1. cubic C (Fd3̄m), substitutional platinum, charge +2, no free-carrier scattering, 1e20 defects/cm³: PBEsol (partly with r²SCAN force constants) + T-matrix and Boltzmann transport (remark: the same calculation in r2SCAN missed its lab check on dopants that give free carriers; from a small supercell, whose images affect the defect strongly) lattice thermal conductivity suppression (1 − κL/κL,0) at room temperature 79 %, additional thermal resistivity at room temperature 1.7 m K/kW